Calculated properties

| formula | symmetry | system | theory | remark | result |
|---|---|---|---|---|---|
| orthorhombic CuHg2AlTe4 | Pmn21, no. 31 | -1% uniaxial strain parallel to [100] | DFT (r2SCAN) | - | median of the energy distribution of optical transitions 3.522 eV; strain-induced change in total energy 0.534 meV/atom; applied uniaxial stress (σ > 0 for tension) -0.524 GPa |
| scheelite LiLuF4 | - | - | DFT (PBEsol) | - | median of the energy distribution of optical transitions 12.33 eV |
| Mg2SiO4 | P-3m1 | -0.75% uniaxial strain along [1-100] | DFT (PBEsol) | - | median of the energy distribution of optical transitions 11.83 eV; strain-induced change in total energy 0.309 meV/atom; applied uniaxial stress (σ > 0 for tension) -1.076 GPa |
| orthorhombic Ge3Si3C2 | Pmm2, no. 25 | -3.6% uniaxial deformation along [001], cell otherwise fixed | DFT (r2SCAN) | - | median of the energy distribution of optical transitions 4.682 eV; strain-induced change in total energy 14.38 meV/atom; applied uniaxial stress (σ > 0 for tension) -8.055 GPa |
| Ru2As3P | Pm | - | DFT (PBEsol) | - | median of the energy distribution of optical transitions 3.392 eV |
| MgB2GeO6 | R-3 | - | TASK | - | median of the energy distribution of optical transitions 14.68 eV |
| trigonal Cs3H2F | P-3m1, no. 164 | - | DFT (r2SCAN) | - | median of the energy distribution of optical transitions 10.11 eV; energy relative to the Cmcm phase -2.25 meV/atom |
| tetragonal Bi4Ti3O12 | - | at 5 GPa | r2SCAN0 | doubtful: the result may have an error that comes from the set-up or the analysis | median of the energy distribution of optical transitions 8.654 eV |